Q: What does DFT-PBEsol give for monoclinic ordered Hf0.5Zr0.5SeTe in P2/m?
A: The computed energy band gap is 0.00 eV.